First-principles data

* GeSe, 2D form: LAK mean electron effective mass 0.08 electron masses
* Ti2HfPb3O9 (space group No. 65), at p = 6 GPa: DFT-r2SCAN mean electron effective mass 0.76 electron masses
* LuHfNO2 (space group Pmma): DFT-PBEsol mean electron effective mass 0.32 electron masses
* CdPbS2 (space group No. 156): DFT-r2SCAN mean electron effective mass 0.42 electron masses
* w-BN, uniaxially strained by -1.5% along [0001]: DFT-PBE mean electron effective mass 0.41 electron masses
* Ga2B2N3P (space group No. 38): DFT-PBEsol mean electron effective mass 0.25 electron masses
* CsO3Cl (space group No. 11): DFT-PBEsol (remark: doubtful) mean electron effective mass 1.92 electron masses
* HfSiC2 (space group No. 156), uniaxially strained by +1% along [0001]: DFT-r2SCAN mean electron effective mass 0.37 electron masses
* wurtzite BP (space group No. 186), +0.5% (0001) biaxial strain: RPBE mean electron effective mass 0.35 electron masses [measured: unstrained BP (zincblende, F-43m): electron mass 0.67 m_e (300 K)]
* SnSi5 (space group No. 11), +2% (001) biaxial strain: WC (remark: doubtful: the gap is so narrow that the bands may be inverted) mean electron effective mass 0.31 electron masses
* α-Si3N4, uniaxially strained by +2.4% along [0001]: DFT-PBE mean electron effective mass 0.42 electron masses [measured: Si3N4 (amorphous): electron mass 0.5 m_e (film, approximate value)]
* Li3NaH8N4 (space group No. 5), at p = 4.5 GPa: DFT-r2SCAN mean electron effective mass 0.53 electron masses
* WSnLi2O6 (space group No. 146): DFT-PBEsol mean electron effective mass 0.76 electron masses
* GaIn3Se3S, 2D form: DFT-PBEsol mean electron effective mass 0.18 electron masses
* Pb4SOSeTe (space group No. 6): rev-vdW-DF2 (remark: doubtful) mean electron effective mass 0.39 electron masses
* Hf2GeO6 (space group No. 71): DFT-r2SCAN mean electron effective mass 0.57 electron masses
* PbTiSr2O6 (space group No. 123): DFT-PBEsol (remark: doubtful) mean electron effective mass 0.31 electron masses
* B2HfO5 (space group No. 14), +2.25% [001]/[010] shear strain: DFT-PBE mean electron effective mass 2.07 electron masses
* SnGe2SiO8 (space group No. 44): DFT-PBEsol mean electron effective mass 0.26 electron masses
* 2H-GaCuO2, +3% (0001) biaxial strain: DFT-PBE mean electron effective mass 0.45 electron masses
* Al4In2PAs5 (space group No. 8): PW91 mean electron effective mass 0.09 electron masses
* Ga4Se3S (space group P3m1): PBE+D3(BJ) mean electron effective mass 0.13 electron masses
* TiZrPb2O6 (space group No. 160): WC mean electron effective mass 0.96 electron masses
* HfPbSc2O6 (space group No. 31): DFT-PBE mean electron effective mass 2.80 electron masses
* TiSiC2 (space group No. 186): DFT-PBE mean electron effective mass 0.38 electron masses
* Hf3PbBa2O9 (space group No. 123), at p = 5 GPa: BLYP mean electron effective mass 0.92 electron masses
* Ti2CaBaO6 (space group No. 123), +4.5% (110) biaxial strain: DFT-PBE mean electron effective mass 0.62 electron masses
* TiSiO4 (space group I41md), +1.5% biaxial strain in the (100) plane, other dimensions held: GLLB-SC (remark: doubtful) mean electron effective mass 3.19 electron masses
* LiOH (space group No. 129), +2% (001) biaxial strain: DFT (LDA) mean electron effective mass 0.66 electron masses
* AlGa6P2As5 (space group No. 160): SCAN (remark: doubtful: the cell isn't fully relaxed) mean electron effective mass 0.08 electron masses
* WTeMo2O12 (space group I4mm), +3% biaxial strain in the (001) plane: DFT-PBE mean electron effective mass 0.35 electron masses
* InB2P3 (space group No. 146), under biaxial strain of +2% in the (11-20) plane, other dimensions fixed: PBE+D3 mean electron effective mass 0.41 electron masses